According to SCAN+rVV10, VTlBa<sub>2</sub>O<sub>6</sub> (space group Fm-3m) has an enthalpy of formation of -2.52 eV/atom.
According to PBEsol, La<sub>2</sub>SbO<sub>2</sub> (space group I4/mmm) has an enthalpy of formation of -2.74 eV/atom.